Ni₃AgAl₄ (No. 65) / PBEsol / density of states N(E) averaged over approximately EF ± 0.4 eV: 0.326 states/eV per atom
W₃Mo₅N₈ (No. 8), neutral W_{Mo} (site 3 of 3), 32 atoms per supercell / PBE / density of states N(E) averaged over approximately EF ± 0.4 eV: 0.400 states/eV per atom
SbTe₂I (No. 51), neutral V_{I}, 32 atoms per supercell / PBEsol (remark: doubtful) / density of states N(E) averaged over approximately EF ± 0.4 eV: 0.353 states/eV per atom
Ca2Ni5Zn5 (P-3m1) / PBE+rVV10L / density of states N(E) averaged over approximately EF ± 0.4 eV: 0.606 states/eV per atom